DFT results

crystal & symmetry & system & theory & remark & result \\
\hline
short-circuited Pd/BaTiO$_{3}$/Pd heterostructure (tetragonal P4mm film, all layers (001)-oriented) & - & 16 cation planes thick, ending in TiO2 below and BaO above, fcc Pd strained to fit the film, abrupt single-domain model, polarized toward the top interface, reached by spontaneous reversal from the opposite polarity & r²SCAN+rVV10 & not checked against measurements & thickness-direction zero-field polarization of the structure midway through the film 35.4 μC cm⁻²; electric displacement D at the film center 35.6 μC cm⁻²; perpendicular strain ε$_{⊥}$ at the centre of the film, measured from bulk with the same in-plane lattice 0.1 %; mean out-of-plane polar cation–anion off-centring in the bulk material 0.14 angstrom \\
zinc-blende BP & - & Hf$_{B}$, charge +1, Hf relaxed off the site, no free-carrier scattering & HSE06 (partly with r²SCAN force constants) + T-matrix and Boltzmann transport & the same calculation in r2SCAN missed its lab check on dopants that give free carriers; from a small supercell, whose images affect the defect strongly & critical defect density n$_{c}$ for a 10% loss of lattice thermal conductivity (LTC) at 300 K 7.6e+17 cm⁻³; critical defect density n$_{c}$ for a 50% loss of lattice thermal conductivity (LTC) at 300 K 1.4e+19 cm⁻³ \\
interstitial H in amorphous InGaZnO4 & - & mean over samples & DFT (r2SCAN) & a learned potential made the glass; not checked against measurements; the RPA puts such levels lower in energy; some of its traps are shallow in r2SCAN, and may ionise in a larger cell & energy separation E$_{C}$ − E$_{T}$ for the +1/-1 transition between the lowest-energy sites of the two charge states -0.76 eV \\
hydrogenated amorphous silicon (a-Si:H) containing 10% hydrogen (H$_{12}$Si$_{108}$ supercell) & - & one HCl molecule, at one cell's lowest site, centred 2.78 Å from the nearest atom of the undisturbed glass, closest contact H to Si 2.07 Å & r²SCAN on r²SCAN+rVV10 geometries & not checked against measurements; a learned potential made the glass; for the intact gas, which may also react with the glass & ΔE$_{sol}$ (free gas → dissolved state, negative if exothermic) 0.63 eV \\
amorphous HfO$_{2}$ film surface with an areal OH density of 6.7/nm² & - & reaction [C11H19O2]* + HfCl4 → Cl* + [C11H19O2]HfCl3* at a full inhibitor layer of 2,2,6,6-tetramethyl-3,5-heptanedione (enol) (bound by Hthd + OH* → C11H19O2* + H2O; 1.7 per nm²), 1.19 nm² cell & optB88-vdW//r²SCAN+rVV10 & not checked against measurements; an unconfirmed saddle; one patch of a glass that a learned potential made & E$_{TS}$ relative to the separated reactants -0.13 eV; activation barrier from the adsorbed state 0.46 eV \\
NC(O)O adsorbed on Cu(111) & - & - & RPBE//rev-vdW-DF2 & the same calculation in rev-vdW-DF2 missed its lab check & formation energy w.r.t. NH$_{3}$(g) + CH$_{4}$(g) + H$_{2}$O(g) + H$_{2}$(g) 4.75 eV \\
gas-phase dissociative electron attachment e⁻ + As(NMe2)2 → As(NMe2) + NMe2⁻ & - & - & B2GP-PLYP-D3(BJ)//ωB97X-D3(BJ) & not checked against measurements; a ground state's spin is unsure & minimum energy thermochemically required for the reaction at 0 K 1.88 eV \\
Cu2O(100) with 5.6 bridging OH per nm² (a model of copper's native oxide) & - & reaction O-H* + HfCl4 → O-HfCl3* + HCl, 1.43 nm² cell & r²SCAN+rVV10 & not checked against measurements & reaction energy from the separated reactants to the adsorbed products -0.95 eV; net reaction energy with reactants and products at infinite separation -0.87 eV; by-product desorption energy 0.07 eV \\
bare W(110) slab & - & Si atom (bonded to N and 3 C; one of 2 alike) of intact adsorbed SiMe3(NHSiMe3), coverage 0.88 per nm² & r²SCAN ΔSCF on r²SCAN+rVV10 geometries & not checked against measurements; at best metastable, as a reacted form is lower & core-level Si 2p3/2 binding-energy shift (relative to Si bonded to N and 3 C in gaseous SiMe3(NHSiMe3), after adding the adsorbate-free surface's work function) 0.20 eV; initial-state part of the Si 2p3/2 shift (relative to Si bonded to N and 3 C in gaseous SiMe3(NHSiMe3), after adding the adsorbate-free surface's work function) 2.05 eV; final-state (screening) part of the Si 2p3/2 shift (relative to Si bonded to N and 3 C in gaseous SiMe3(NHSiMe3), after adding the adsorbate-free surface's work function) -1.85 eV \\
RuF2⁻ + CO⁺ ion-pair channel of gas-phase RuF2(CO) under electron impact & - & - & CCSD(T)//ωB97X-D3(BJ) & not checked against measurements & minimum energy thermochemically required for the reaction at 0 K 12.92 eV \\
reaction acac* → CH3C(CH)O* + CH3CO* on Ir(111) & - & acac: acetylacetonate & r²SCAN+rVV10//rev-vdW-DF2 & the same calculation in rev-vdW-DF2 missed its lab check & reaction barrier measured from the adsorbed reactant 0.41 eV \\
surface reaction BBr$_{2}$_ads → BBr_ads + Br_ads on single-crystal Mo(321) & - & - & rev-vdW-DF2 & this method missed its lab check & reaction barrier measured from the adsorbed reactant 0.04 eV \\
non-crystalline Al$_{2}$O$_{3}$ with 7.2 OH nm⁻², on which O-H* + MoOCl$_{4}$ → O-MoOCl$_{3}$* + HCl has taken place & - & reaction MoOCl3* + H2 → MoHOCl2* + HCl, 1.11 nm² cell, gas at 10 Pa & transition-state theory on rev-vdW-DF2//r²SCAN+rVV10 & not checked against measurements; one patch of a glass that a learned potential made; the slab has a lower form & Arrhenius parameter E$_{a}$ for the rate constant from the adsorbed state at 250 °C 0.99 eV; log10(k/s⁻¹) from the adsorbed state at 250 °C 1.6; log10 of the reverse rate constant in s⁻¹ at 250 °C 10.0; E$_{a}$ for desorption of the gaseous product (Arrhenius, 250 °C) 0.30 eV; log10 of the first-order rate constant for desorption of the gaseous product in s⁻¹ at 250 °C 12.5; log10 of the reaction probability per surface collision at 250 °C -12.0 \\
*AlH3 + *RhCl3 → *AlH3Cl + *RhCl2 on the mixed Al/Rh-terminated RhAl(110) surface & - & - & optB88-vdW//rev-vdW-DF2 & this method puts whole depositions too far uphill & reaction energy with each species adsorbed separately -1.21 eV \\
cyclo[CH(O)CHCH$_{2}$CH$_{2}$CHCH]_ad + O_ad → cyclo[CH(O)CHCH$_{2}$CHCHCH]_ad + OH_ad on the (211) surface of Rh & - & - & harmonic transition-state theory on r²SCAN+rVV10//rev-vdW-DF2 & the same calculation in rev-vdW-DF2 missed its lab check on barriers; the slab's lower magnetic state isn't used & common logarithm of the rate constant of the forward reaction in s⁻¹ per site, at 200 °C and unit coverages 3.3; common logarithm of the rate constant of the forward reaction in s⁻¹ per site, at 300 °C and unit coverages 5.0; common logarithm of the rate constant of the forward reaction in s⁻¹ per site, at 400 °C and unit coverages 6.2; base-10 logarithm of the per-site reverse rate constant in s⁻¹ at 300 °C and unit coverages -1.7 \\
elementary step HCN* + * → CN* + H* on tetragonal MoSi$_{2}$(112) with Si termination & - & - & RPBE//rev-vdW-DF2 & the surface itself rearranges & reaction barrier measured from the adsorbed reactant 1.24 eV \\
Ta & Im-3m & Ag migration by the interstitial mechanism & DFT (r2SCAN) & not checked against measurements & highest saddle-point energy along the Ag diffusion path relative to bulk Ag 5.35 eV \\
(CH3)3CN adsorbed on Si-terminated Mo3Si(110) & - & - & rev-vdW-DF2 & this method missed its lab check & formation energy relative to CH$_{4}$(g), NH$_{3}$(g) and H$_{2}$(g) 1.81 eV \\
free-standing (001) nanosheet of β-Ga$_{2}$O$_{3}$ (C2/m) containing 6 layers of cations & - & indexed on a 12.2 × 3.0 × 5.8 Å cell, 2×1 cell, with 1 × (O replaced by 2 F) on each face per 37 Å² cell & one-shot HSE06 on r²SCAN+rVV10 orbitals and geometries & this method missed its lab check; the k-mesh can miss a band edge & ionisation energy from the bulk band edge (mean of both faces) 9.43 eV \\
short-circuited Pt/PbTiO$_{3}$/Pt heterostructure (tetragonal P4mm film, all layers (001)-oriented) & - & 17 cation planes thick, ending in PbO, fcc Pt strained to fit the film, abrupt single-domain model, with Sr in place of all the outermost cations at its top interface, at the top electrode & r²SCAN+rVV10 & this method missed its lab check; carriers spilled into the film in r2SCAN+rVV10, so barriers and fields reflect a pinned band edge, not the interface; includes any change in the interface's bonding & ΔΦ$_{B}$ for electrons (P away from electrode − P toward electrode) 1.94 eV; ferroelectric modulation of the electron barrier height after scaling to a thick film (polarisation away from minus towards the electrode) 2.45 eV; effective screening length λ 0.118 angstrom \\
Si0.5Ge0.5(100)-(2×1), with one H on each dimer atom, then modified (added HCl: 4.9 per nm²) & - & recoil ejection of SiCl3 from the surface, kick along the outward normal to the group SiCl3 as a whole, which has 1 Si-Ge bond to the surface and whose Si lies 1.18 Å below the highest atom, 1.22 nm² cell at 0 K & PBEsol on r²SCAN geometries & not checked against measurements & frozen-fragment dissociation energy for loss of neutral SiCl$_{3}$ 2.79 eV \\
the reaction Al(CH3)2* → Al(CH3)* + CH3* on NiAl(110) & - & - & non-spin-polarized r²SCAN+rVV10//rev-vdW-DF2 & the same calculation in rev-vdW-DF2 missed its lab check; these minima needn't be the lowest & E$_{a}$ (forward, from the last local minimum before the TS) 0.358 eV; E$_{TS}$ − E(local minimum just after the TS) 0.096 eV \\
MoO(NH)(OH)(ads) on β-Mo$_{2}$N(001) (Mo/N-term.) & - & - & rev-vdW-DF2 & - & r(O–H) within the adsorbate 0.97 angstrom \\
aqueous half-reaction [RuO2(H2O)4]²⁺ + 2 H⁺ + 2 e⁻ ⇌ [RuO(H2O)5]²⁺ & - & - & PBE0-D3(BJ)/SMD//B3LYP-D4 with no outer waters & the same calculation in ωB97M-V/SMD missed its lab check; the method's mean absolute error on like measurements is 0.38 V & standard-state reduction potential referenced to SHE 1.51 V \\